Q: What does WC give for hexagonal SrCuSi (P6̄m2)?
A: The density of electronic states g(E) within roughly 0.2 eV on either side of the Fermi level is 0.564 states/eV per atom, the average electron speed at the Fermi level is 5.163 10⁵ m/s, the Drude plasma energy ħω_p averaged over directions is 4.838 eV, the free-carrier plasma energy in the ab plane is 5.721 eV, the Drude plasma energy ħω_p along the c axis is 2.186 eV and the ρ × λ (directional average) is 13.71 10⁻¹⁶ Ω m².

Task: estimate the TM result for Pd4Ge (Cmmm).
Answer: density of electronic states g(E) within roughly 0.2 eV on either side of the Fermi level 0.441 states/eV per atom

Q: What does HSE06 give for tetragonal Zr₂FeZn (P4/mmm)?
A: The density of electronic states g(E) within roughly 0.2 eV on either side of the Fermi level is 0.444 states/eV per atom, the electron spin polarization in an energy window around EF is -3.35 % and the max. atomic spin moment ms is 2.680 Bohr magnetons.

Q: What does optB88-vdW give for D022 VPd3 (I4/mmm) (+2% biaxial strain in the (001) plane)?
A: The density of electronic states g(E) within roughly 0.2 eV on either side of the Fermi level is 0.886 states/eV per atom, the average electron speed at the Fermi level is 2.784 10⁵ m/s, the electron spin polarization in an energy window around EF is 39.99 % and the max. atomic spin moment ms is 0.688 Bohr magnetons.

Q: What does WC give for La2AgGa3 (P3m1) (at 1.5 GPa)?
A: The density of electronic states g(E) within roughly 0.2 eV on either side of the Fermi level is 0.323 states/eV per atom.

Task: estimate the r²SCAN+rVV10 result for monoclinic InGa₃N₃Sb (Pm) (remark: doubtful).
Answer: density of electronic states g(E) within roughly 0.2 eV on either side of the Fermi level 0.152 states/eV per atom

Task: estimate the HSE06 result for rhombohedral Sc₂InS (R3̄m).
Answer: density of electronic states g(E) within roughly 0.2 eV on either side of the Fermi level 0.398 states/eV per atom and average electron speed at the Fermi level 4.564 10⁵ m/s

Task: estimate the PBEsol result for monoclinic Mn₂Fe₂PdPt (P2/m) (remark: not the ground state).
Answer: density of electronic states g(E) within roughly 0.2 eV on either side of the Fermi level 1.014 states/eV per atom, electron spin polarization in an energy window around EF 4.61 %, shear modulus (VRH average) 68.80 GPa, E_VRH 180.9 GPa, Voigt-Reuss-Hill Poisson ratio ν_VRH 0.315 and polycrystalline longitudinal sound velocity 4.839 km/s